## cubic GaAs, Cr-on-Ga substitution (CrGa), charge 0, spin 3/2, about C3v symmetry, nucleus: As with 4 Ga at 2.45 Å, 6.14 Å from the atom with the most spin, mean of 3 alike
HSE results
remark: the isotropic part lacks core polarization; in a test radical the isotropic part was over 25% off the all-electron value
isotropic ⁷⁵As hyperfine coupling a: 7.16 MHz
axial ⁷⁵As hyperfine coupling b (A∥ = a + 2b): 0.27 MHz